Calculated properties

CuPt-ordered Ga0.5Al0.5As; r²SCAN shifted to the HSE06 gap; n(0) 3.03; electronic contribution to the dielectric constant 9.21; optical constant n at 589 nm 3.41; long-wavelength refractive-index anisotropy 0.010; refractive-index anisotropy at 589 nm 0.031; direct optical absorption onset E_onset at 1 μm⁻¹ 1.78 eV
C30H24N4 (P-1); r²SCAN+rVV10 shifted to the HSE06 gap; n(0) 1.93; electronic contribution to the dielectric constant 3.73; optical constant n at 589 nm 2.09; long-wavelength refractive-index anisotropy 0.470; refractive-index anisotropy at 589 nm 0.749; direct optical absorption onset E_onset at 1 μm⁻¹ 2.83 eV
MnZnF6 (R-3); r²SCAN+U shifted to the HSE06 gap; n(0) 1.69; electronic contribution to the dielectric constant 2.85; optical constant n at 589 nm 1.72; long-wavelength refractive-index anisotropy 0.015; refractive-index anisotropy at 589 nm 0.017; Abbe number Vd 27
RaSrMnWO6 (F-43m); r²SCAN+U shifted to the HSE06 gap; n(0) 2.12; electronic contribution to the dielectric constant 4.48; optical constant n at 589 nm 2.18; Abbe number Vd 23; direct optical absorption onset E_onset at 1 μm⁻¹ 3.40 eV; calculated E_onset − Eg 0.18 eV
Cs2IrBr2F4 (I4/mmm); r²SCAN+rVV10 shifted to the HSE06 gap; n(0) 1.79; electronic contribution to the dielectric constant 3.22; optical constant n at 589 nm 1.84; long-wavelength refractive-index anisotropy 0.280; refractive-index anisotropy at 589 nm 0.326; direct optical absorption onset E_onset at 1 μm⁻¹ 4.66 eV
GaAsO3 (Cm); r²SCAN shifted to the HSE06 gap; n(0) 1.92; electronic contribution to the dielectric constant 3.69; optical constant n at 589 nm 1.95; long-wavelength refractive-index anisotropy 0.033; refractive-index anisotropy at 589 nm 0.038; Abbe number Vd 40
NiAu2(CN)8·8H2O (P-1); r²SCAN+rVV10 shifted to the HSE06 gap; n(0) 1.61; electronic contribution to the dielectric constant 2.58; optical constant n at 589 nm 1.62; long-wavelength refractive-index anisotropy 0.197; refractive-index anisotropy at 589 nm 0.208; Abbe number Vd 49
EuKAsO4 (P21/m); r²SCAN shifted to the HSE06 gap; n(0) 1.74; electronic contribution to the dielectric constant 3.01; optical constant n at 589 nm 1.91; long-wavelength refractive-index anisotropy 0.065; refractive-index anisotropy at 589 nm 0.120; direct optical absorption onset E_onset at 1 μm⁻¹ 2.18 eV
CuLa2AsS5 (Cmc21); r²SCAN shifted to the HSE06 gap; n(0) 3.20; electronic contribution to the dielectric constant 10.3; optical constant n at 589 nm 4.17; long-wavelength refractive-index anisotropy 0.178; refractive-index anisotropy at 589 nm 0.318; direct optical absorption onset E_onset at 1 μm⁻¹ 1.70 eV
H2Se (Pbcm); r²SCAN+rVV10 shifted to the HSE06 gap; n(0) 1.89; electronic contribution to the dielectric constant 3.56; optical constant n at 589 nm 1.95; long-wavelength refractive-index anisotropy 0.047; refractive-index anisotropy at 589 nm 0.065; Abbe number Vd 22
potassium aluminium molybdate (P-3m1); r²SCAN shifted to the HSE06 gap; n(0) 1.86; electronic contribution to the dielectric constant 3.44; optical constant n at 589 nm 1.90; long-wavelength refractive-index anisotropy 0.042; refractive-index anisotropy at 589 nm 0.044; Abbe number Vd 30
TaGaMg2N4 (Pmn21); r²SCAN shifted to the HSE06 gap; n(0) 2.22; electronic contribution to the dielectric constant 4.93; optical constant n at 589 nm 2.29; long-wavelength refractive-index anisotropy 0.071; refractive-index anisotropy at 589 nm 0.082; Abbe number Vd 27
Eu2C3O9 (C2); r²SCAN shifted to the HSE06 gap; n(0) 1.71; electronic contribution to the dielectric constant 2.94; optical constant n at 589 nm 1.79; long-wavelength refractive-index anisotropy 0.016; refractive-index anisotropy at 589 nm 0.022; Abbe number Vd 8.6
C19H17NO2 (P-1); r²SCAN+rVV10 shifted to the HSE06 gap; n(0) 1.74; electronic contribution to the dielectric constant 3.04; optical constant n at 589 nm 1.77; long-wavelength refractive-index anisotropy 0.090; refractive-index anisotropy at 589 nm 0.099; Abbe number Vd 33
Rb3BiO3 (P213); r²SCAN shifted to the HSE06 gap; n(0) 1.81; electronic contribution to the dielectric constant 3.26; optical constant n at 589 nm 1.86; Abbe number Vd 20; direct optical absorption onset E_onset at 1 μm⁻¹ 4.31 eV; calculated E_onset − Eg 0.00 eV
lithium metaplumbate (C2/c); r²SCAN shifted to the HSE06 gap; n(0) 2.14; electronic contribution to the dielectric constant 4.56; optical constant n at 589 nm 2.26; long-wavelength refractive-index anisotropy 0.038; refractive-index anisotropy at 589 nm 0.043; direct optical absorption onset E_onset at 1 μm⁻¹ 2.85 eV
Ni2CdK3F9 (P-3m1); r²SCAN+U shifted to the HSE06 gap; n(0) 1.51; electronic contribution to the dielectric constant 2.27; optical constant n at 589 nm 1.52; long-wavelength refractive-index anisotropy 0.002; refractive-index anisotropy at 589 nm 0.003; Abbe number Vd 67
OsNdO4 (Pna21); r²SCAN shifted to the HSE06 gap; n(0) 2.66; electronic contribution to the dielectric constant 7.10; optical constant n at 589 nm 3.35; long-wavelength refractive-index anisotropy 0.279; refractive-index anisotropy at 589 nm 0.647; direct optical absorption onset E_onset at 1 μm⁻¹ 2.19 eV
C12H8CuN4S2 (C2/c); r²SCAN+rVV10 shifted to the HSE06 gap; n(0) 1.88; electronic contribution to the dielectric constant 3.53; optical constant n at 589 nm 1.94; long-wavelength refractive-index anisotropy 0.399; refractive-index anisotropy at 589 nm 0.434; Abbe number Vd 17
C14H16MgN2O12 (P-1); r²SCAN+rVV10 shifted to the HSE06 gap; n(0) 1.73; electronic contribution to the dielectric constant 3.00; optical constant n at 589 nm 1.78; long-wavelength refractive-index anisotropy 0.281; refractive-index anisotropy at 589 nm 0.325; Abbe number Vd 20
Np3Tl3NaS8 (R-3m); r²SCAN+rVV10 shifted to the HSE06 gap; n(0) 2.54; electronic contribution to the dielectric constant 6.45; optical constant n at 589 nm 2.80; long-wavelength refractive-index anisotropy 0.112; refractive-index anisotropy at 589 nm 0.232; direct optical absorption onset E_onset at 1 μm⁻¹ 2.31 eV
InGeTe3 (P-31m); r²SCAN shifted to the HSE06 gap + spin-orbit coupling; n(0) 3.45; electronic contribution to the dielectric constant 11.9; optical constant n at 589 nm 4.15; long-wavelength refractive-index anisotropy 0.388; refractive-index anisotropy at 589 nm 1.176; direct optical absorption onset E_onset at 1 μm⁻¹ 1.39 eV
K2Cu2NpTe4 (C2/m); r²SCAN+rVV10 shifted to the HSE06 gap; n(0) 2.99; electronic contribution to the dielectric constant 8.94; optical constant n at 589 nm 2.36; long-wavelength refractive-index anisotropy 0.654; refractive-index anisotropy at 589 nm 1.105; direct optical absorption onset E_onset at 1 μm⁻¹ 0.77 eV
Au2SrF8 (I-4); r²SCAN shifted to the HSE06 gap; n(0) 1.65; electronic contribution to the dielectric constant 2.74; optical constant n at 589 nm 1.68; long-wavelength refractive-index anisotropy 0.137; refractive-index anisotropy at 589 nm 0.148; Abbe number Vd 42